Calculations on Co7Pt (2 1 1) (Fm-3m) with r2SCAN yield a surface energy of 2.41 J/m2.
With r2SCAN, we obtain for the (31-2) surface of Sr2RuTaO6 (C2/m) a surface energy of 1.50 J/m2.
With r2SCAN, we obtain for Co2RuGa (2 1 1) (Fm-3m) a surface energy of 2.31 J/m2.
Calculations on Bi3AsTe6 (0001) (R3m) with r2SCAN+rVV10 yield a surface energy of 0.16 J/m2.
Calculations on the (310) surface of ZnBe2Se3 (Cmc21) with r2SCAN+rVV10 yield a surface energy of 0.60 J/m2.
With r2SCAN, we obtain for ErFe2Al (11-24) (P63/mmc) a surface energy of 1.72 J/m2.
Calculations on perovskite calcium hafnate (1 2 1) with r2SCAN yield a surface energy of 1.48 J/m2.
Calculations on NiTiTeO6 (1 0 0) (P42nm) with r2SCAN+U yield a surface energy of 1.20 J/m2.